We ran HSE on the (110) surface of SrCa2Zn3 (space group P4/mmm) (7.8 Å film) and found that its density of states within about 0.2 eV of the Fermi level is 0.679 states/eV per atom. We ran r²SCAN on the (001) face of Hf₅NbRu₆ (space group Immm, No. 71) (13.6 Å film) and found that its density of states within about 0.2 eV of the Fermi level is 0.513 states/eV per atom. When a (110) slab of yttrium disilicide (YSi₂) (about 8 Å thick) is calculated with r²SCAN, the density of states within about 0.2 eV of the Fermi level is 0.413 states/eV per atom. We ran r²SCAN on the (100) surface of MnNiCu2 (space group I-4m2) (5.4 Å film) (remark: doubtful) and found that its density of states within about 0.2 eV of the Fermi level is 0.475 states/eV per atom and its spin polarisation near the Fermi level is -15.39 %.